Simulation summary

- Cd$_{3}$S$_{3}$TeZn (R3m): PBEsol (remark: doubtful) ε(0) 11